First-principles data

formula; symmetry; case; functional; magnetic moment on the Ga atom [μB]; trace of the relaxation volume tensor [Å3]; closest Ga-B contact [Å]
TaB2 (tantalum diboride); P6/mmm, hexagonal; added Ga atom, on a B site, having kicked out the B atom; r2SCAN; 0; 22.6; 1.98